Calculated properties

ωB97M-V//r2SCAN+rVV10 run on α-cristobalite SiO2(101) with 4.9 Cl per nm², reaction Cl* + aniline → NHPh* + HCl, 1.63 nm² cell (remark: r2SCAN+rVV10 missed its lab check on barriers) finished: E_a from the adsorbed state = 1.05 eV, ΔE‡ relative to the separated reactants = 0.58 eV
r2SCAN run on low-density amorphous InGaZnO4 (5.24 g/cm³), O atom (bonded to 1 In, 1 Ga and 1 Zn; 3.89 Å from the defect) at interstitial H (charge -1; as a hydroxyl; nearest metals In at 2.4 Å, In at 2.5 Å, Zn at 2.6 Å, Zn at 2.8 Å and Ga at 3.1 Å) (remark: such values missed their lab check; a learned potential made the glass; metals trap two of the electrons, and in HSE06 such forms are almost never as stable as charge +1; includes a lasting rearrangement of the glass) finished: ¹⁷O quadrupolar coupling constant C_Q = 4.49 MHz, electric-field-gradient (EFG) asymmetry η = 0.38
r2SCAN+rVV10 run on O-covered Mo(110) (0.50 ML, threefold sites, 2×1), Cl atom (bonded to 3 Mo of the surface) of reacted SiHCl3 (split into Cl2HSi (on O) and Cl (on Mo)), coverage = 0.89/nm2 (remark: other products may be lower) finished: closest Cl–Mo contact distance to the surface = 2.49 Å, Cl-Mo bond length to surface (max) = 2.65 Å, vertical distance above the highest heavy atom of the adsorbate-free surface = 0.8 Å
scalar-relativistic CCSD(T) run on an isolated pair of neutral Ca and Cr atoms, lowest electronic state found, spin-unrestricted (remark: unlike r2SCAN's) finished: N_α − N_β at R = 2 Å = 6
r2SCAN+rVV10 run on Cl-capped silicon (100)-(2×1) surface, one Cl on each atom of the dimers, reaction B2H6 → B2H5* + H* (opening one of the surface's Si-Si bonds), 1.18 nm² periodic slab model (remark: not checked against measurements) finished: reaction energy from the separated reactants to the adsorbed products = 0.90 eV
r2SCAN+rVV10 run on hydroxylated monoclinic HfO2(-111), with 2.3 terminal OH and 2.3 bridging OH per nm², C atom (in C12H30HfN3; bonded to 3 H and C; one of 6 alike) of the adsorbed product of the step O-H* + Hf(NEt2)4 → O-Hf(NEt2)3* + HNEt2, coverage 0.76 per nm² (remark: the product may have lower forms) finished: d(C–H) = 1.09 Å, bond length d(C-C) = 1.52 Å, vertical distance above the highest heavy atom of the adsorbate-free surface = 2.4 Å
LDA run on Sc-doped polar orthorhombic Hf0.5Zr0.5O2 (Pca2₁) with Sc on 6.25% of cation sites and charge-compensating vacancies on 1.56% of O sites, (111) layer biaxially strained by -2%, one Hf15Zr15Sc2O63 quasirandom cell, no configurational averaging (remark: not checked against measurements) finished: one third of the trace of the static dielectric tensor at fixed strain = 21.8, clamped out-of-plane dielectric constant of the film (static) = 22.4, ε_∞ (mean) = 5.29, clamped static relative permittivity along a (long axis) = 19.0, strain-clamped static dielectric constant ε_bb = 22.9, static dielectric tensor component ε_33 at fixed strain, with 3 along the polar axis c = 23.6
RPBE run on isolated Ru adatom at a close-packed step edge of W(110) finished: E(step foot) − E(terrace) = 0.004 eV
PBE0-D3(BJ)//ωB97X-D3(BJ) run on reactant complex of the gas-phase protolysis Al(CH3CH(CH3)O)(CH3)2 + N2H4 → Al(NH2NH)(CH3)2 + CH3CH(CH3)OH, singlet state (remark: not checked against measurements) finished: enthalpy at 298 K with respect to the infinitely separated reactants = -109.6 kJ/mol
ωB97M-V/SMD//B3LYP-D4 run on aqueous cleavage of the Si-C bond of Si(OH)3-CH2NH2 (a cluster model of a low-k film, as made or after a plasma) by F⁻, associative pathway, 3 additional explicit waters, etchant concentration 1 mol/L (remark: this method missed its lab check) finished: gas-phase electronic component of the free-energy barrier at 25 °C = 7.9 kJ/mol, continuum solvation contribution to the Gibbs energy of activation at 25 °C = 34.4 kJ/mol, zero-point energy contribution to the Gibbs free energy of activation at 25 °C = 14.0 kJ/mol, thermal enthalpy term ΔH‡_therm of the Gibbs energy of activation at 25 °C = -3.6 kJ/mol, −TΔS‡ at 25 °C = 59.4 kJ/mol
r2SCAN+rVV10 run on shorted parallel-plate capacitor made of (0001)-oriented WZ ZnO and (111)-oriented, silicon-terminated NiSi2 electrodes, monodomain film of 8 cation layers, NiSi2 in the fluorite structure strained to match it, abrupt interfaces (remark: not checked against measurements) finished: minor principal strain imposed on the electrode to fit the film (positive in tension) = -1.9 %, maximum principal strain of the electrode matched to the film (tensile positive) = -1.9 %
HISS + transition-state theory with a kT/h prefactor run on near-interface oxygen vacancy in a-Al2O3/a-InGaZn4O7, 2.1 Å into the amorphous Al2O3 from interface 2, total charge +2, reaction: H in the O vacancy + H on a nearby anion → the vacancy + H2 (remark: one path at one site in one model; not checked against measurements) finished: log₁₀ of the forward reaction rate (s⁻¹) including zero-point energy at 125 °C = -2.9, log₁₀ of the forward reaction rate (s⁻¹) including zero-point energy at 400 °C = 3.8
PBE0-D3(BJ)/SMD//B3LYP-D4 with no outer waters run on aqueous conversion of [TeCl5]⁻ (distorted square pyramidal, singlet) to [TeCl5(H2O)]⁻ (octahedral, singlet), water in the balanced reaction taken as liquid (remark: not checked against measurements) finished: standard Gibbs energy change (ΔG°, 25 °C) = 8.0 kJ/mol
optB88-vdW//rev-vdW-DF2 run on dissociation of adsorbed Ru(CH3)Cl(CO)3 into adsorbed RuCl(CO)3 and CH3 on the Al-terminated RuAl(100) surface (remark: this method puts whole depositions too far uphill) finished: Δ_rE for separately adsorbed species = -0.85 eV
a mean-field microkinetic model on r2SCAN+rVV10//rev-vdW-DF2 (worse than guessing on published processes) run on Rh thermal ALD process CpRh(CO)2/N2H4 on Rh(211), doses: 10 Pa for 2 s then 100 Pa for 10 s, with 5 s purges (remark: this model missed its lab check; every site acts as a step edge in the model; the precursor already loosens a ligand as it lands; the model has no sink for the precursor's carbon, so any that stays limits growth; the slab's lower magnetic state isn't used; no growth of Rh, with solid C favoured; that may be false, as this functional puts deposition too far uphill; not yet steady) finished: net Rh atom uptake per ALD cycle at 200 °C = 0.0063 atoms/nm²
DD-RSH-CAM run on zinc-blende InP (F-43m), interstitial W (remark: a lower state may be missing; this method missed its lab check on levels) finished: zero-phonon line for hole capture in charge state +1 = 1.01 eV, d_FC (hole capture, initial charge state +1) = 0.48 eV, mean phonon energy ħω for hole capture at q = +1 = 20 meV, lower bound to the Huang-Rhys S factor for hole capture at a centre in charge state +1 = 24.7, classical barrier height E_b for nonradiative h⁺ capture at q = +1 = 0.14 eV, vertical emission energy for radiative hole capture by the +1 state = 0.53 eV
r2SCAN run on hcp Ru (33-68)[1-100] symmetric tilt grain boundary (remark: not checked against measurements) finished: separation energy = 4.93 J m⁻²
HSE06 band edges on the r2SCAN+rVV10 line-up run on polar o-phase (Pca21) Hf0.5Zr0.5O2 (001) layer between two grounded Si-terminated CoSi2 (001) contacts, 8 cation planes thick, ordered alloy, fluorite-type CoSi2 strained to fit the film, abrupt single-domain model, polarization counted from cubic fluorite, with 1 O removed for each outermost cation at its top interface, polarized away from the top interface (remark: this method missed its lab check; the electrode is strained by up to 5.1%) finished: electron Schottky barrier height with polarization pointing away from the interface = 1.96 eV, n-type Schottky barrier with polarisation pointing towards the interface = 1.95 eV, hole barrier height for polarization directed away from the interface = 3.81 eV, p-type SBH (polarization into the interface) = 3.81 eV
HSE06-D3(BJ)//r2SCAN+rVV10 run on amorphous Si3N4 substrate covered with NH2 at 4.3 per nm² and NH at 4.3 per nm², etch step (*N)3SiF + HF(g) + H2O(g) → (*N)2SiF2 + *NH + H2O(g) (HF breaking the Si-N back bond, with H2O as the proton's relay), at the silicon atom that originally has one 1.61 Å Si-F bond and 1.74, 1.74 and 1.75 Å Si-N bonds, losing the 1.74 Å bond, 1.16 nm² per cell (remark: its edge-sharing tetrahedra may be unusually reactive; one patch of a glass that a learned potential made; one site of one small amorphous model; the surface is metastable, as it has a lower form) finished: calculated E_LUMO − E_HOMO of the reacted thin slab (surface states counted, any gas product removed) = 4.72 eV, highest occupied energy level of the slab relative to vacuum after the reaction step and removal of any gaseous product = -5.54 eV, vacuum-aligned lowest unoccupied level of the product slab, free of gaseous products = -0.82 eV
PBEsol run on fluorite-type nickel disilicide, Be(Ni) center (remark: not checked against measurements) finished: Ω_rel = 1.2 Å³, dE_f/dε for biaxial strain in the (001) plane, tension positive = -7 meV/%, strain coefficient of the formation energy for uniaxial stress along [100], tension positive = -2 meV/%
HSE06 ΔSCF on r2SCAN geometries run on amorphous mixed oxide of indium, gallium and zinc in the atomic proportions 10:1:1, Ga atom (neighbours O at 1.80, 1.87 and 1.90 Å; H at 1.59 Å; nearest metal In at 3.03 Å; 1.59 Å from the defect) at an O vacancy holding one H (charge -1; as H on metal; the missing O was bonded to 2 In and 1 Ga; nearest metals Ga at 2.0 Å, In at 2.7 Å, In at 3.0 Å, In at 3.1 Å and In at 3.4 Å) (remark: not checked against measurements; a learned potential made the glass; it may ionize in a larger cell; metals trap two of the electrons, and in HSE06 such forms are almost never as stable as charge +1; includes a lasting rearrangement of the glass; without the cell's charged background, about 0.2 eV higher per unit of positive charge) finished: Ga 2p chemical shift in binding energy, referenced to the average of all Ga sites in the defect-free film = 0.08 eV
r2SCAN run on 3C-SiC:As (F-43m, [As] = 1.5×10²¹ cm⁻³, 3.12% of Si sites), neutral dopants in a periodic supercell, undoped r2SCAN lattice parameters, without SOC (remark: not checked against measurements) finished: number of delocalised electrons contributed per dopant = 1
B3LYP-D4/C-PCM run on first intermediate formed when aqueous H3PO4 cleaves the Si-N bond of the silicon nitride model cluster Si(NH2)3-NHSiF3, 3 further explicit waters, etchant at 1 mol/L, associative path; at this point: adduct finished: length of the Si–N bond to the leaving group = 1.754 Å, Si–O distance to the incoming group = 2.053 Å, angle θ between the newly formed bond and the bond to the leaving group (LG) = 84 °
r2SCAN+rVV10 run on HfO2 in the tetragonal P42/nmc structure with Gd replacing 6.25% of the cations, charge-balanced by vacancies on 1.56% of the O sites, coherent with the (001) plane of the polar phase at -3% biaxial strain, in its own most stable orientation, one SQS supercell (Hf30Gd2O63) finished: density (ρ) = 10.684 g/cm^3, effective polar phonon wavenumber = 211 1/cm